[r2SCAN with HSE06 band edges] rhombohedral BaTiO3 (R3m), Ta on Ti's site (remark: further charges may be stable): transition level ε(+/0) measured from the VBM = 3.53 eV, donor ionization energy (+/0) = 0.43 eV
[r2SCAN with HSE06 band edges] Dy2O3 (P-3m1), Hf on Dy's site, in the growth that favours it most: defect formation energy of the +1 charge state for EF at the valence band edge = -3.67 eV, defect formation energy of the -1 charge state for EF at the valence band edge = 6.80 eV
[r2SCAN+rVV10 with HSE06 band edges] MgCdTe2 (Pmn21), Cd on Te's site, site 2a at 0 0.08 0.37 (remark: further charges may be stable): transition level ε(2+/0) measured from the VBM = 1.20 eV, transition level ε(2+/0) measured down from the CBM = 1.15 eV, acceptor ionization energy (0/-) = 1.99 eV, transition level ε(0/-) measured down from the CBM = 0.36 eV
[r²SCAN] Ni₃O₈ (R3̄), (101̄1) surface plane, 2 O termination above Ni: work function φ = 5.7 eV
[r2SCAN+rVV10] EuIn2P2 (P63/mmc), (10-11) surface, ending in In (out of EuIn2) over In, P and Eu and, on the other side, ending in P over EuIn (out of EuIn2) and In: mean E_surf = 0.99 J/m2, average isotropic surface stress (positive = tensile) = 0.7 N/m
[r2SCAN+rVV10 with HSE06 band edges] PrCsS₂ (R3̄m), interstitial cesium (remark: 4f levels left out): transition level ε(+/0) measured from the VBM = 2.96 eV, donor ionization energy (+/0) = 0.04 eV
[HSE] MgCd4Te5 (I-4m2), (001) surface, ending in half a plane of Cd over Te, Cd, Te, Cd, Te and Mg, from the bulk band edges: electron affinity = 3.8 eV
[r2SCAN+rVV10] C9H4MnN2O4 (P21/c), (10-2) surface, ending in OH over H: surface energy γ = 0.2 J/m2
[r²SCAN] U₃Si₂C₂ (I4/mmm): formation energy per atom = -0.4 eV/atom
[r2SCAN with HSE06 band edges] TaBa₃NaO₆ (R3̄c), magnesium dopant on a sodium site (remark: further charges may be stable): zero-phonon transition energy for hole capture by the q = 0 defect = 4.57 eV
[r²SCAN] UCu2Ge2 (I4/mmm), (101) surface, ending in half a plane of U over Cu: magnetization integrated within the sphere around each topmost U atom = 2.65 μB
[r²SCAN] Zr₂Ca₃O₇ (Cmcm), (511) surface plane, 5 O termination above 2 O: height of occupied surface states above the valence-band maximum (VBM) = 0.92 eV, direction-averaged surface stress (tensile positive) = 0.6 N/m
[r2SCAN+rVV10] BaAg2SnSe4 (I222), (001) surface, ending in AgSe2 over BaSn: calculated surface gap = 0.38 eV
[r2SCAN+U] Ti₆Sr₂O₁₃ (C2/m), (100) surface plane, half a plane of O termination above Sr, from the bulk band edges: electron affinity = 2.4 eV
[r²SCAN] (Y₀.₃₇₅Lu₀.₆₂₅)₂O₃ (Ia3̄), chemically disordered alloy: average yttrium–oxygen nearest-neighbour (NN) separation = 2.27 Å, average lutetium–oxygen nearest-neighbour (NN) separation = 2.24 Å
[r2SCAN with HSE06 band edges] CsBa2Ta3O10 (P4/mmm), Dy on Ba's site, in the growth that favours it most: midgap formation energy = -1.41 eV
[r2SCAN+U] MnSrO₃ (C222₁), (001) surface plane, SrO termination above O and Mn, from the bulk band edges: VBM depth below vacuum = 4.6 eV
[r2SCAN+rVV10] CdSn₀.₉Ge₀.₁As₂ (I4̄2d), chemically disordered alloy: average tin–arsenic nearest-neighbour (NN) separation = 2.61 Å, average germanium–arsenic nearest-neighbour (NN) separation = 2.45 Å
[HSE] Na₂Sb₄O₇ (C2/c), tellurium dopant on an antimony site, crystallographic site 8f, atomic coordinates (0.21, 0.43, 0.28): transition level ε(+/3-) measured from the VBM = 2.86 eV, transition level ε(+/3-) measured down from the CBM = 1.18 eV
[r2SCAN with HSE06 band edges] Zn8TeSe7 (F-43m), Li on Zn's site, site 16e at 0.62 0.62 0.62, in the growth that favours it most: midgap formation energy = 0.08 eV
[r2SCAN with HSE06 band edges] Be₂MgS₃ (Cc), holmium dopant on a magnesium site (remark: further charges may be stable): zero-phonon transition energy for hole capture by the q = 0 defect = 3.40 eV, dFC (hole capture, initial charge state 0) = 0.57 eV, average phonon energy ⟨ħω⟩ for hole trapping at a defect of charge 0 = 41 meV, lower bound on the electron–phonon coupling strength (Huang–Rhys S) for hole capture at defect charge 0 = 14.0, classical barrier ΔEb for non-radiative hole capture in the 0 charge state = 3.52 eV, PL peak position for radiative hole capture by the 0 charge state = 2.83 eV
[r2SCAN with HSE06 band edges] delafossite AgAlO2 (R-3m), Be on Al's site: number of unpaired electrons per defect of charge 0 = 1, number of unpaired electrons per defect of charge -1 = 0.00
[r²SCAN] BiYO₄ (P2/c), (111) surface plane, half a plane of O termination above O, half a plane of O and O, from the bulk band edges: VBM depth below vacuum = 7.0 eV
[r²SCAN] c-In₂O₃, defect pair of the hydrogen interstitial and the indium vacancy (remark: the host may rearrange around v_In–H_i(+2); the host may rearrange around v_In(+1)): E_bind (V_{In}⁺ + Hᵢ⁺ -> (V_{In}-Hᵢ)²⁺, positive if bound) = 0.99 eV